First-principles data

formula & system & functional & remark & ¹⁷O quadrupolar coupling constant C_Q [MHz] \\
\hline
amorphous InGaZnO4 & O atom (bonded to 1 In, 1 Ga and 2 Zn; 2.97 Å from the defect) at an O vacancy (charge 0; the missing O was bonded to 1 In and 2 Zn; nearest metals Zn at 1.9 Å, In at 1.9 Å, Zn at 2.3 Å, Ga at 2.8 Å and Ga at 3.0 Å) & HSE06 on r2SCAN geometries & such values missed their lab check; a learned potential made the glass & -3.01 \\